| formula | system | method | remark | result |
|---|---|---|---|---|
| SiH2I2* scission to SiHI2* + H* on Si-terminated RhSi (011) (MnP structure type, axis convention b < a < c) precovered by 8.8 Cl nm⁻² | supercell area of 1.58 nm² | RPBE//rev-vdW-DF2 | no saddle, and the path may rise further; the reactant is unbound in this method, so this means little | activation energy along the proposed path, from the adsorbed reactant 0.47 eV |
| reaction Al(CH3)2(Cp)* → Al(CH3)2* + (Cp)* on Al-terminated NiAl(100) | - | rev-vdW-DF2 | this method missed its lab check; an adsorbate's ring lies on the surface, and has nearly left its metal; no saddle was found on the path | activation energy along the proposed path, from the adsorbed reactant 0.18 eV |
| the reaction SiIOCH(CH3)2* → SiOCH(CH3)2* + I* on Si-terminated C49-TiSi2(021) (axes a < c < b) | - | optB88-vdW//rev-vdW-DF2 | the same calculation in rev-vdW-DF2 missed its lab check; the surface itself rearranges; no saddle, as the path falls straight to the products | activation energy along the proposed path, from the adsorbed reactant 0.08 eV |
| reaction Ru(C6H6)(chd)* → Ru(C6H6)* + chd* on Ru(10-15) precovered with 5.9 O per nm² | 1.69 nm² cell, chd: 1,3-cyclohexadiene | rev-vdW-DF2 | this method missed its lab check on clean surfaces' barriers; the layer rearranges into a higher form than its reference, and a lower one may exist; an adsorbate's ring lies on the surface, and has nearly left its metal; the barrier may be far too high, as the path may not begin at the reactant's lowest pose; the search may have missed a lower arrangement of the layer; no saddle was found on the path | activation energy along the proposed path, from the adsorbed reactant 0.80 eV |
| the reaction Co(CO)3(NO)* → Co(CO)2(NO)* + CO* on Co/Si-terminated CoSi(100) precovered with 4.3 I per nm² | 1.17 nm² cell | r²SCAN+rVV10//rev-vdW-DF2 | the same calculation in rev-vdW-DF2 missed its lab check on clean surfaces' barriers; the surface itself rearranges; an adsorbed state may be short-lived; the barrier may be far too high, as the top wasn't joined to the reactant; no saddle, as the path falls straight to the products; the slab's lower magnetic state isn't used | activation energy along the proposed path, from the adsorbed reactant 0.78 eV |
| decomposition of SiH2Cl2* to SiHCl2* + H* on Ru/Si-terminated RuSi(110) in the CsCl structure type, preloaded with 12.3 O/nm² | supercell area of 0.97 nm² | optB88-vdW//rev-vdW-DF2 | the same calculation in rev-vdW-DF2 missed its lab check on clean surfaces' barriers; the surface itself rearranges; it may split as it lands; the layer has a lower arrangement that the search missed; the search may have missed a lower arrangement of the layer; may include a further rebuilding of the surface; no saddle, and the path may rise further | activation energy along the proposed path, from the adsorbed reactant 0.62 eV |
| reaction Al(N(CH3)2)2(CH3)* → Al(N(CH3)2)2* + CH3* on Al-terminated D023-ZrAl3(110) | - | RPBE//rev-vdW-DF2 | no saddle was found on the path | activation energy along the proposed path, from the adsorbed reactant 0.43 eV; peak energy of the proposed reaction pathway with respect to the gaseous reactant -0.88 eV |
| elementary step SiI3* → SiI2* + I* at the Si/Ti-terminated (0001) surface of Ti5Si3 | - | optB88-vdW//rev-vdW-DF2 | the same calculation in rev-vdW-DF2 missed its lab check; the program warned about an electronic state; the barrier may be far too high, as the path may not begin at the reactant's lowest pose; no saddle, as the path falls straight to the products; further bonds break past the saddle | activation energy along the proposed path, from the adsorbed reactant 0.32 eV |
| reaction Ni(iPr-amd)2* → Ni(iPr-amd)* + iPr-amd* on Ni/Si-terminated NiSi(111) | iPr-amd: N,N'-diisopropylacetamidinate | RPBE//rev-vdW-DF2 | the surface itself rearranges; no saddle was found on the path | activation energy along the proposed path, from the adsorbed reactant 0.70 eV; peak energy of the proposed reaction pathway with respect to the gaseous reactant 0.59 eV |
| reaction Al(CH3CH(CH2)CH3)3* → Al(CH3CH(CH2)CH3)2* + CH3CH(CH2)CH3* on Al-terminated θ-CuAl2(001) precovered with 1.1 iPr-amd per nm² | 1.83 nm² cell, iPr-amd: N,N'-diisopropylacetamidinate | r²SCAN+rVV10//rev-vdW-DF2 | the same calculation in rev-vdW-DF2 missed its lab check on clean surfaces' barriers; an adsorbed state may be short-lived; the layer rearranges into a higher form than its reference, and a lower one may exist; the barrier may be far too high, as the top wasn't joined to the reactant; no saddle, as the path falls straight to the products | activation energy along the proposed path, from the adsorbed reactant 0.38 eV |